Simulation summary

[DFT-HSE06] α-quartz SiO2, vacancy-aluminum pair (V_O–Al_Si), total magnetization (μB): 0 for q = +1, 1 for q = 0, metastable minimum for q = 0 (remark: one charge is never the lowest (negative U); such values missed their lab check): lattice relaxation energy in charge state +1, starting from the relaxed structure of charge state 0 = 1.79 eV
[DFT-HSE06] w-AlN, sodium-for-aluminum substitution (Na_Al), overall spin moment 1 μB when the defect charge is -1, 0 μB when it is -2 (remark: such values missed their lab check): lattice relaxation energy in charge state -1, starting from the relaxed structure of charge state -2 = 0.64 eV, Huang–Rhys factor in charge state -1, starting from the geometry of charge state -2 = 9.5, effective phonon energy ħΩ in charge state -1, along the -1/-2 configuration coordinate = 57 meV, lattice relaxation energy in charge state -2, starting from the relaxed structure of charge state -1 = 0.81 eV, Huang–Rhys factor in charge state -2, starting from the geometry of charge state -1 = 11, effective phonon energy ħΩ in charge state -2, along the -1/-2 configuration coordinate = 63 meV
[DD-r2SCAN] wurtzite GaN, scandium-fluorine pair (Sc_Ga–F_N), overall spin moment 0 μB when the defect charge is +2, 1 μB when it is +1 (remark: one charge is never the lowest (negative U); from an extrapolated curve; such values missed their lab check): lattice relaxation energy in charge state +1, starting from the relaxed structure of charge state +2 = 1.45 eV
[DFT-HSE06] Si-I, fluorine-platinum pair (F_i–Pt_Si), total magnetization (μB): 1 for q = 0, 0 for q = -1, metastable minimum for q = -1 (remark: such values missed their lab check): lattice relaxation energy in charge state 0, starting from the relaxed structure of charge state -1 = 0.15 eV, Huang–Rhys factor in charge state 0, starting from the geometry of charge state -1 = 8.8, effective phonon energy ħΩ in charge state 0, along the 0/-1 configuration coordinate = 17 meV, lattice relaxation energy in charge state -1, starting from the relaxed structure of charge state 0 = 0.13 eV, Huang–Rhys factor in charge state -1, starting from the geometry of charge state 0 = 8.3, effective phonon energy ħΩ in charge state -1, along the 0/-1 configuration coordinate = 16 meV
[DFT-r2SCAN] cubic MgO (space group No. 225), platinum-for-magnesium substitution (Pt_Mg), overall spin moment 0 μB when the defect charge is +2, 1 μB when it is +1 (remark: such values missed their lab check): lattice relaxation energy in charge state +2, starting from the relaxed structure of charge state +1 = 1.57 eV, Huang–Rhys factor in charge state +2, starting from the geometry of charge state +1 = 22, effective phonon energy ħΩ in charge state +2, along the +2/+1 configuration coordinate = 68 meV, lattice relaxation energy in charge state +1, starting from the relaxed structure of charge state +2 = 1.68 eV, Huang–Rhys factor in charge state +1, starting from the geometry of charge state +2 = 25, effective phonon energy ħΩ in charge state +1, along the +2/+1 configuration coordinate = 64 meV
[HISS] baddeleyite (ZrO2), magnesium-for-zirconium substitution (Mg_Zr), overall spin moment 2 μB when the defect charge is +2, 1 μB when it is +1 (remark: the same atoms are lower as another defect; such values missed their lab check): lattice relaxation energy in charge state +2, starting from the relaxed structure of charge state +1 = 1.07 eV, Huang–Rhys factor in charge state +2, starting from the geometry of charge state +1 = 26, effective phonon energy ħΩ in charge state +2, along the +2/+1 configuration coordinate = 35 meV, lattice relaxation energy in charge state +1, starting from the relaxed structure of charge state +2 = 1.46 eV, Huang–Rhys factor in charge state +1, starting from the geometry of charge state +2 = 35, effective phonon energy ħΩ in charge state +1, along the +2/+1 configuration coordinate = 37 meV
[HISS] monoclinic Ga2O3, vacancy-sulfur pair (V_O–S_O), first O site 3-coordinate by Ga, mean 1.91 Å, second O site 3-coordinate by Ga, mean 1.91 Å, spin-only moments 0 μB (charge +2) and 1 μB (charge +1), charge +2 in a higher-lying local minimum (remark: one charge is never the lowest (negative U); such values missed their lab check): lattice relaxation energy in charge state +2, starting from the relaxed structure of charge state +1 = 1.62 eV
[HISS] orthorhombic Si2N2O (space group No. 36), oxygen antisite on the nitrogen site (O_N), overall spin moment 0 μB when the defect charge is +1, 1 μB when it is 0 (remark: one charge is never the lowest (negative U); from an extrapolated curve; such values missed their lab check): lattice relaxation energy in charge state 0, starting from the relaxed structure of charge state +1 = 3.28 eV
[DFT-HSE06] 4H-SiC (space group No. 186), ruthenium interstitial (Ru_i), overall spin moment 1 μB when the defect charge is -1, 0 μB when it is -2 (remark: such values missed their lab check): lattice relaxation energy in charge state -1, starting from the relaxed structure of charge state -2 = 0.51 eV, Huang–Rhys factor in charge state -1, starting from the geometry of charge state -2 = 17, effective phonon energy ħΩ in charge state -1, along the -1/-2 configuration coordinate = 26 meV, lattice relaxation energy in charge state -2, starting from the relaxed structure of charge state -1 = 0.58 eV, Huang–Rhys factor in charge state -2, starting from the geometry of charge state -1 = 15, effective phonon energy ħΩ in charge state -2, along the -1/-2 configuration coordinate = 35 meV
[DD-r2SCAN] monoclinic HfO2 (space group P21/c), In on Hf's site next to interstitial H, net spin 1 μB at charge -1 and 0 μB at charge -2, in a metastable form at charge -2 (remark: one charge is never the lowest (negative U); a lower electronic state was found; the pair isn't bound at some charges; such values missed their lab check): lattice relaxation energy in charge state -1, starting from the relaxed structure of charge state -2 = 0.85 eV, Huang–Rhys factor in charge state -1, starting from the geometry of charge state -2 = 23, effective phonon energy ħΩ in charge state -1, along the -1/-2 configuration coordinate = 28 meV, lattice relaxation energy in charge state -2, starting from the relaxed structure of charge state -1 = 0.65 eV, Huang–Rhys factor in charge state -2, starting from the geometry of charge state -1 = 17, effective phonon energy ħΩ in charge state -2, along the -1/-2 configuration coordinate = 27 meV
[DD-r2SCAN] cubic BN (space group No. 216), boron interstitial (B_i), total magnetization (μB): 0 for q = +1, 1 for q = 0, metastable minimum for q = +1 (remark: such values missed their lab check): lattice relaxation energy in charge state +1, starting from the relaxed structure of charge state 0 = 1.10 eV, lattice relaxation energy in charge state 0, starting from the relaxed structure of charge state +1 = 2.55 eV
[HISS] monoclinic InGaZnO4 (space group No. 10), vacancy-tin pair (V_Zn–Sn_Ga), ordered cation arrangement, net magnetization 1 μB (q = +2), 0 μB (q = +1) (remark: one charge is never the lowest (negative U); such values missed their lab check): lattice relaxation energy in charge state +2, starting from the relaxed structure of charge state +1 = 1.57 eV, Huang–Rhys factor in charge state +2, starting from the geometry of charge state +1 = 43, effective phonon energy ħΩ in charge state +2, along the +2/+1 configuration coordinate = 34 meV, lattice relaxation energy in charge state +1, starting from the relaxed structure of charge state +2 = 1.72 eV, Huang–Rhys factor in charge state +1, starting from the geometry of charge state +2 = 44, effective phonon energy ħΩ in charge state +1, along the +2/+1 configuration coordinate = 37 meV
[DFT-HSE06] corundum (Al2O3), hydrogen-fluorine pair (H_i–F_O), total magnetization (μB): 1 for q = +3, 0 for q = +2, metastable minimum for q = +3 (remark: the pair isn't bound at some charges; from an extrapolated curve; such values missed their lab check): lattice relaxation energy in charge state +3, starting from the relaxed structure of charge state +2 = 1.27 eV, Huang–Rhys factor in charge state +3, starting from the geometry of charge state +2 = 19
[DD-r2SCAN] beta-Si3N4 (space group No. 176), vacancy-titanium pair (V_N–Ti_Si), at the N site with 3 Si neighbors (average distance 1.74 Å), spin moment 1 μB in the -2 charge state and 2 μB in the -3 charge state (remark: the spin is unsure; such values missed their lab check): lattice relaxation energy in charge state -2, starting from the relaxed structure of charge state -3 = 0.70 eV, Huang–Rhys factor in charge state -2, starting from the geometry of charge state -3 = 11, effective phonon energy ħΩ in charge state -2, along the -2/-3 configuration coordinate = 54 meV, lattice relaxation energy in charge state -3, starting from the relaxed structure of charge state -2 = 0.66 eV, Huang–Rhys factor in charge state -3, starting from the geometry of charge state -2 = 10, effective phonon energy ħΩ in charge state -3, along the -2/-3 configuration coordinate = 52 meV
[DD-r2SCAN] cubic diamond (C), rhenium substitutional (Re_C), overall spin moment 1 μB when the defect charge is 0, 0 μB when it is -1 (remark: such values missed their lab check): lattice relaxation energy in charge state 0, starting from the relaxed structure of charge state -1 = 0.03 eV, Huang–Rhys factor in charge state 0, starting from the geometry of charge state -1 = 0.35, effective phonon energy ħΩ in charge state 0, along the 0/-1 configuration coordinate = 89 meV, lattice relaxation energy in charge state -1, starting from the relaxed structure of charge state 0 = 0.03 eV, Huang–Rhys factor in charge state -1, starting from the geometry of charge state 0 = 0.36, effective phonon energy ħΩ in charge state -1, along the 0/-1 configuration coordinate = 91 meV
[DFT-HSE06] bixbyite In2O3, vacancy-tin pair (V_O–Sn_In), at the In site with 6 O neighbors (average distance 2.19 Å), spin moment 1 μB in the +2 charge state and 0 μB in the +1 charge state (remark: one charge is never the lowest (negative U); the pair isn't bound at some charges; such values missed their lab check): lattice relaxation energy in charge state +2, starting from the relaxed structure of charge state +1 = 0.84 eV, Huang–Rhys factor in charge state +2, starting from the geometry of charge state +1 = 38, effective phonon energy ħΩ in charge state +2, along the +2/+1 configuration coordinate = 18 meV, effective phonon energy ħΩ in charge state +1, along the +2/+1 configuration coordinate = 20 meV
[DFT-HSE06] ZrSiO4 (space group I41/amd), P on Si's site, net spin 0 μB at charge +1 and 1 μB at charge 0 (remark: one charge is never the lowest (negative U); from an extrapolated curve; such values missed their lab check): lattice relaxation energy in charge state 0, starting from the relaxed structure of charge state +1 = 0.74 eV, Huang–Rhys factor in charge state 0, starting from the geometry of charge state +1 = 12
[HISS] rutile SnO2, nitrogen-for-oxygen substitution (N_O), overall spin moment 0 μB when the defect charge is +5, 1 μB when it is +4 (remark: it has rearranged away from the named sites; the same atoms are lower as another defect; an unsure charge correction; such values missed their lab check): lattice relaxation energy in charge state +5, starting from the relaxed structure of charge state +4 = 1.72 eV, Huang–Rhys factor in charge state +5, starting from the geometry of charge state +4 = 53, effective phonon energy ħΩ in charge state +5, along the +5/+4 configuration coordinate = 29 meV, lattice relaxation energy in charge state +4, starting from the relaxed structure of charge state +5 = 1.77 eV, Huang–Rhys factor in charge state +4, starting from the geometry of charge state +5 = 53, effective phonon energy ħΩ in charge state +4, along the +5/+4 configuration coordinate = 30 meV